Q: What does OFR2 give for MoAl3 (P4/mmm)?
A: The computed band gap is 0.00 eV.
When MoAl3 (phase not stated) is measured, the band gap is 0 eV (metallic, no gap).

Task: estimate the GGA-PBEsol result for tetragonal CsCdBi (P4/nmm).
Answer: volume 37.6 Å³ per atom

Task: estimate the HSE result for rhombohedral GaAlN2 (R-3m) (at 1.5 GPa).
Answer: computed band gap 3.80 eV

Q: What does WC give for NbMn4Pb (F-43m)?
A: The density of states within about 0.2 eV of the Fermi level is 1.423 states/eV per atom, the spin polarisation near the Fermi level is -11.25 % and the largest spin moment on one atom is 2.495 μB.

Task: estimate the GGA-PBEsol result for trigonal Hf3TaCN3 (P3m1) (remark: without LO-TO splitting).
Answer: top optical phonon 707 cm⁻¹

Q: What does HSE give for tetragonal CdHg2ZnTe4 (P-4m2) (remark: without LO-TO splitting)?
A: The top optical phonon is 174 cm⁻¹.

Q: What does GGA-PBEsol give for monoclinic KCN (Cc)?
A: The volume is 22.4 Å³ per atom.

Q: What does rSCAN give for Mg2Si (P-62m)?
A: The density of states within about 0.2 eV of the Fermi level is 0.197 states/eV per atom.

Task: estimate the BEEF-vdW result for trigonal MgHgZn2Se4 (P3m1).
Answer: energy of formation -0.67 eV per atom

Task: estimate the mBEEF result for MgCdHgSnO4 (Cm) (remark: doubtful: it includes the strain energy of another functional's geometry).
Answer: energy of formation -1.39 eV per atom

Q: What does HLE16 give for rhombohedral ZnZrF6 (R-3) (-0.8% uniaxial strain along [0001])?
A: The computed smallest direct gap is 6.947 eV.

Task: estimate the GGA-PBEsol result for trigonal TlSbTeO6 (P312).
Answer: mean electron mass 0.36 electron masses

Q: What does HSE give for orthorhombic B4NAs3 (Pmm2)?
A: The computed smallest direct gap is 0.817 eV.

Q: What does r²SCAN give for rhombohedral NaRb2TlF6 (R-3) (-2.25% biaxial strain in the (0001) plane)?
A: The static permittivity is 9.0.

Q: What does r²SCAN give for orthorhombic Cu2CdTiS2Se2 (Fmm2) (on the lattice of Cu2ZnTiS2Se2)?
A: The computed band gap is 0.79 eV.

Task: estimate the HSE12 result for Lu2BiAsO8 (C2) (-1.2% biaxial strain in the (001) plane).
Answer: computed smallest direct gap 3.712 eV

Q: What does r²SCAN give for monoclinic Mg2Cd2ZnS5 (Cm)?
A: The density is 3.600 g/cm³, the mean distance to the nearest neighbour is 2.423 Å, the lattice constant a is 13.34 Å, the lattice constant b is 4.014 Å, the lattice constant c is 9.867 Å and the β of the conventional cell is 119.4 °.

Q: What does HLE17 give for rhombohedral BaSr2Ga4O9 (R32)?
A: The hole mass (harmonic mean over directions) is 2.150 m_e.

Task: estimate the LDA result for Pt3Pd (Cmmm).
Answer: density of states within about 0.2 eV of the Fermi level 1.784 states/eV per atom and mean Fermi velocity 3.388 10⁵ m/s

Task: estimate the GGA-PBEsol result for hexagonal BaAs (P-62m) (remark: without LO-TO splitting).
Answer: top optical phonon 245 cm⁻¹

Task: estimate the HSE06+D3 result for ScBrI2 (C2/m) (at 6 GPa).
Answer: lattice constant a 11.89 Å, lattice constant b 5.553 Å, lattice constant c 7.552 Å, density 5.380 g/cm³, mean distance to the nearest neighbour 2.691 Å and shortest distance from Sc to its first shell of neighbours 2.596 Å

Q: What does HSE03 give for tetragonal Mo5Ru (P4/mmm)?
A: The density of states within about 0.2 eV of the Fermi level is 0.821 states/eV per atom.

Q: What does PET-MAD-S 1.6 (machine-learned potential) give for monoclinic InGaAl2P2Sb2 (Pm)?
A: The energy of formation is -0.35 eV per atom.

Task: estimate the r2SCAN+SOC result for monoclinic Pt4Au (C2/m).
Answer: density of states within about 0.2 eV of the Fermi level 1.201 states/eV per atom